Calculated properties

With PBE+D3, we obtain for BiSb3SeTe5 (space group Cm) (-4.5% biaxial strain in the (100) plane) an energy relative to the unstrained cell of 32.08 meV/atom and a mean in-plane stress, positive in tension of -3.629 GPa.
Calculations on Ni3Sn2Bi2 (space group Cm) (-3% biaxial strain in the (010) plane, other dimensions held) with MACE-MPA-0 (machine-learned potential) yield an energy relative to the unstrained cell of 21.84 meV/atom and a mean in-plane stress, positive in tension of -6.519 GPa.
Calculations on Co4NiAl5 (space group P4/m) (-1.2% biaxial strain in the (001) plane) with MEAM (force field) yield an energy relative to the unstrained cell of 2.731 meV/atom and a mean in-plane stress, positive in tension of -3.203 GPa.
With PET-OMat-S (machine-learned potential), we obtain for a nanosheet of Sb₂SeTe₂ (+1% uniaxial strain along the shortest lattice vector) an energy relative to the unstrained cell of 0.444 meV/atom and a uniaxial stress, positive in tension of 0.442 N/m.